| crystal | space group | case | method | remark | mean outward displacement of first-shell atoms from the defect site [angstrom] | displacement d_max of the most displaced host atom [angstrom] |
|---|---|---|---|---|---|---|
| MgPb3O4 | P4mm | neutral O vacancy (VO) (4-fold site), calculated in a cell of 32 atoms | rev-vdW-DF2 | - | -0.067 | 0.147 |
| Zr6AlSn | Pm-3 | neutral Zr on the Sn site (ZrSn), calculated in a cell of 32 atoms | DFT (r2SCAN) | - | -0.035 | 0.062 |
| GaS | R-3m | neutral Ga vacancy (VGa), (0001)-oriented, in-plane biaxial strain of +2.4%, supercell size 64 atoms | PBE+D3(BJ) | - | -0.596 | 1.203 |
| Ru4GeSi3 | R3 | neutral Ge vacancy (VGe), calculated in a cell of 32 atoms | DFT (r2SCAN) | - | -0.066 | 0.140 |
| Al5P2As3 | Cm | neutral Al vacancy (site 2 of 5), 30-atom cell | DFT (PBEsol) | - | -0.191 | 0.291 |
| Hf3Nb5N8 | Pmm2 | neutral N vacancy (site 1 of 4), 32-atom cell | DFT (PBEsol) | - | 0.010 | 0.032 |
| ScCu3In2O6 | C2/m | neutral Sc-on-In antisite, 36-atom cell | DFT (PBEsol) | - | -0.056 | 0.059 |
| TiCoNi2Al2 | Amm2 | neutral Ni vacancy (VNi) (next to 6 Al, 2 Co, 4 Ni and 2 Ti), calculated in a cell of 24 atoms | DFT (PBEsol) | - | -0.007 | 0.078 |
| Hf4SSe6Te | Pm | neutral Se vacancy (VSe) (site 2 of 6), calculated in a cell of 24 atoms | PBE+D3(BJ) | - | 0.047 | 0.103 |
| LiSr2CoN2 | P42/mnm | neutral Li on the Co site (LiCo), calculated in a cell of 24 atoms | DFT (PBE) | - | 0.075 | 0.099 |
| ScCuOTe | Pmm2 | neutral Cu on the Sc site (CuSc), calculated in a cell of 32 atoms | DFT (PBE) | - | -0.025 | 0.124 |
| YNbO4 | P21 | neutral O vacancy (VO) (next to 2 Nb, 4 O and 2 Y), calculated in a cell of 24 atoms | DFT (LDA) | - | -0.053 | 0.202 |
| Al2AsSb | P1 | neutral Sb on the Al site (SbAl) (site 2 of 6), calculated in a cell of 24 atoms | DFT (PBE) | - | 0.244 | 0.643 |
| orthorhombic PdSe2 | - | neutral Se on the Pd site (SePd), calculated in a cell of 24 atoms | rVV10 | - | 0.149 | 0.155 |
| Si4GeC3 | P-43m | neutral Ge vacancy (VGe), calculated in a cell of 64 atoms | DFT (r2SCAN) | - | -0.071 | 0.071 |
| SnPtS2Se2 | P2/m | neutral S on the Se site (SSe), calculated in a cell of 24 atoms | PBE+D3(BJ) | - | -0.014 | 0.038 |
| IrCu2 | P-3m1 | neutral Ir vacancy (VIr), biaxial ε∥ = -1.5% in (0001) ({111} in cubic indices), 27 atoms/cell | DFT (PBE) | - | -0.032 | 0.060 |
| β-MgCl2 | - | neutral Cl vacancy (VCl), calculated in a cell of 27 atoms | PBE+D3(BJ) | - | -0.042 | 0.072 |
| LiHFePO5 | P-1 | neutral O vacancy (VO) (site 5 of 5), calculated in a cell of 36 atoms | DFT (PBE) | not the ground state | 0.087 | 0.887 |
| VNbO4 | I41md | neutral Nb on the vanadium site (Nb_V), calculated in a cell of 36 atoms | DFT (r2SCAN) | - | -0.025 | 0.169 |
| Nb2GaC MAX phase | - | neutral Nb vacancy (VNb), calculated in a cell of 32 atoms | DFT (PBE) | - | -0.004 | 0.103 |
| WReO6 | P4/mmm | neutral W-on-Re antisite, 32-atom cell | DFT (PBE) | - | 0.016 | 0.023 |
| TaMnAl10 | P312 | neutral Al vacancy (VAl) (site 4 of 5), calculated in a cell of 36 atoms | DFT (PBEsol) | - | -0.014 | 0.183 |
| NaSrIn3P4 | P-43m | neutral In on the Na site (InNa), calculated in a cell of 36 atoms | DFT (PBE) | - | -0.119 | 0.141 |
| InN | F-43m | neutral N vacancy, 32-atom cell | DFT (PBEsol) | - | -0.048 | 0.048 |
| InGa4AlP6 | P3m1 | neutral Ga vacancy (VGa) (site 2 of 4), calculated in a cell of 36 atoms | DFT (r2SCAN) | - | -0.062 | 0.106 |
| Pb2SSe | P4/mmm | neutral Se on the Pb site (SePb) (next to 2 S and 4 Se), calculated in a cell of 32 atoms | DFT (LDA) | - | -0.046 | 0.296 |
| Ga2Al3As5 | P1 | neutral Al vacancy (VAl) (site 3 of 3), calculated in a cell of 30 atoms | DFT (PBEsol) | - | -0.254 | 0.274 |
| Ta2NbCN2 | P1 | neutral C vacancy (VC), calculated in a cell of 36 atoms | DFT (PBE) | - | 0.023 | 0.068 |
| IrCo | R-3m | neutral Co on the Ir site (CoIr), biaxial ε∥ = -1.5% in (0001) ({111} in cubic indices), 32 atoms/cell | DFT (PBE) | not the ground state | -0.029 | 0.034 |
| Ruddlesden-Popper Sr2MnO4 | - | neutral Mn vacancy (VMn), calculated in a cell of 28 atoms | DFT (PBEsol) | - | 0.185 | 0.286 |
| InGa3Se3S | P3m1 | neutral Ga vacancy (VGa) (next to 1 Ga and 3 Se), calculated in a cell of 32 atoms | PBE+D3(BJ) | - | -0.290 | 1.368 |